Computed values

WC predicts that Rh2Ni2Mg3In (space group Fmmm) (remark: doubtful: it includes the strain energy of another functional's geometry) has a mixing enthalpy with respect to P4/mmm RhNiMg₂ and P4/mmm RhNiIn₂ of -65.99 meV per atom.